{"compound": "TaSi (001) surface", "space_group": "P2₁3, no. 198", "system": "5.0 Å slab", "method": "HSE06", "density of states within about 0.2 eV of the Fermi level [states/eV per atom]": 0.381}
{"compound": "MgAg₈Sn₂ (110) surface", "space_group": "C2/m, no. 12", "system": "7.9 Å slab", "method": "HSE06", "density of states within about 0.2 eV of the Fermi level [states/eV per atom]": 0.348}
{"compound": "V₂PtSi₂ (100) surface", "space_group": "P4/mbm, no. 127", "system": "9.3 Å slab", "method": "vdW-DF3-opt2", "density of states within about 0.2 eV of the Fermi level [states/eV per atom]": 0.883}
{"compound": "Mo6Ag", "space_group": "Fmmm", "method": "BEEF-vdW", "density of states within about 0.2 eV of the Fermi level [states/eV per atom]": 0.638}
{"compound": "Ta6WC7", "space_group": "C2/m", "system": "(001) surface, 13.9 Å film", "method": "r2SCAN+SOC", "density of states within about 0.2 eV of the Fermi level [states/eV per atom]": 0.293}
{"compound": "CoNi5", "space_group": "P2/m", "system": "(001) surface, 18.0 Å film", "method": "PBEsol", "density of states within about 0.2 eV of the Fermi level [states/eV per atom]": 1.413, "spin polarisation near the Fermi level [%]": -77.22, "largest spin moment on one atom [μB]": 1.742}
{"compound": "Sc₂Te", "system": "(100) surface slab, approximately 8 Å thick, with In on the outermost Sc sites", "method": "r2SCAN", "density of states within about 0.2 eV of the Fermi level [states/eV per atom]": 0.725}
{"compound": "TiPd4", "space_group": "I4/m", "system": "(001) surface, 3.8 Å film", "method": "mBEEF", "density of states within about 0.2 eV of the Fermi level [states/eV per atom]": 0.818}
{"compound": "Ti₂CoZn", "space_group": "P4/mmm, no. 123", "method": "SOGGA", "density of states within about 0.2 eV of the Fermi level [states/eV per atom]": 0.936, "mean Fermi velocity [10⁵ m/s]": 2.547}
{"compound": "Rh3Sn4", "space_group": "C2/m", "system": "(100) surface, 12.5 Å film", "method": "SCAN+rVV10", "density of states within about 0.2 eV of the Fermi level [states/eV per atom]": 0.448}
{"compound": "MnCu2In", "space_group": "Fm-3m", "system": "(110) surface, 6.5 Å film", "method": "r2SCAN", "remark": "doubtful", "density of states within about 0.2 eV of the Fermi level [states/eV per atom]": 0.421}
{"compound": "Zr₂Ti₃RuN₆ (010) surface", "space_group": "C2/m, no. 12", "system": "9.2 Å slab", "method": "vdW-DF-C09", "density of states within about 0.2 eV of the Fermi level [states/eV per atom]": 0.702}
{"compound": "Ca₃Pt₄Si₂ (010) surface", "space_group": "C2/m, no. 12", "system": "8.5 Å slab", "method": "r2SCAN", "density of states within about 0.2 eV of the Fermi level [states/eV per atom]": 0.474}
{"compound": "Ti₃Cu₂Ga", "space_group": "P4/mmm, no. 123", "method": "mBEEF", "density of states within about 0.2 eV of the Fermi level [states/eV per atom]": 0.983}
{"compound": "LaPtGa₃ (100) surface", "space_group": "I4mm, no. 107", "system": "4.3 Å slab", "method": "HSE06", "density of states within about 0.2 eV of the Fermi level [states/eV per atom]": 0.692}
{"compound": "InSn₃", "space_group": "I4/mmm, no. 139", "method": "r2SCAN", "remark": "doubtful: it relaxed to a cell whose proportions differ from the given one's by over 8%", "density of states within about 0.2 eV of the Fermi level [states/eV per atom]": 0.459, "mean Fermi velocity [10⁵ m/s]": 13.17}